Simulation summary

CuZnH4 in Cmmm, orthorhombic by GGA-PBE -> cell volume per atom 9.0 Å³/atom